{"compound": "CoMn", "space_group": "Pmma", "system": "(100) facet, 9.7 Å film", "method": "DFT-LDA", "workfunction [eV]": 5.6}